Computed values

- antipolar orthorhombic (Pbca) ZrO2 with Ni on 6.25% of the cation sites and compensating vacancies on 3.12% of the O sites, stress-free, one quasi-random Zr30Ni2O62 cell: r2SCAN+rVV10 ECN(Ni) 4.9, average first-shell bond length of Ni 2.062 Å, ECN(Zr) 6.7, average first-shell bond length of Zr 2.141 Å, ECN(O) 3.4, average first-shell bond length of O 2.136 Å
- Cl in place of one Co atom 3.0 Å below the Co/Si-terminated CoSi(100) surface, Cl relaxes off the site: rev-vdW-DF2 perpendicular height of chlorine measured from the outermost atoms of the clean surface -2.27 Å, deviation of the chlorine atom from the regular lattice position 0.86 Å, minimum Cl–Co interatomic distance 2.21 Å, minimum Cl–Si interatomic distance 2.41 Å, AIM atomic charge q_Cl -0.76 e, maximum host-atom displacement 0.90 Å